Calculations on Ge on Si's site near the interface of SiO2 on the polar faces of 4H-SiC (1.1 Å into the amorphous SiO2 from interface 2, the C face, (000-1), of 4H-SiC against SiO2, at a site bonded to 1 C + 3 O) with hybrid DFT (HSE06) (remark: one site in one model) yield a M_tot (spin) for charge state 0 of 0.00 μ_B, a d(Ge–O), shortest bond of the Ge atom, q = 0 of 1.720 Å and an IAO partial charge on Ge (charge state 0) of 1.49 e.